DFT results

When GeSiN2O in Cc is calculated with LDA, the mean electron effective mass is 0.47 electron masses.
We ran LDA on Al2B3N4P in Cm (remark: doubtful: the gap is so narrow that the bands may be inverted) and found that its mean electron effective mass is 0.40 electron masses.
We ran PBEsol on LiCuIn2Te4 in I-4 (under biaxial strain of +3% in the (001) plane, other dimensions fixed) and found that its mean electron effective mass is 0.07 electron masses.
We ran PBEsol on SnGeN2 in Ima2 (+3% biaxial strain in the (010) plane) and found that its mean electron effective mass is 0.27 electron masses.
When W3MoSe6Te2 in Pmm2 is calculated with r2SCAN (remark: doubtful: the k-points may have missed a band edge, or a crossing of bands), the mean electron effective mass is 0.64 electron masses.
When chalcopyrite silver gallium telluride is calculated with r2SCAN, the mean electron effective mass is 0.08 electron masses.
We ran PBE on PbHgS2 in P3m1 and found that its mean electron effective mass is 0.18 electron masses.
We ran mBJ on SnSiO4 in P63 and found that its mean electron effective mass is 0.78 electron masses.